Calculated properties

alpha-cristobalite SiO2 in P41212 was studied in DFT-LDA, where its energy relative to the C2221 structure equals -0.77 meV/atom.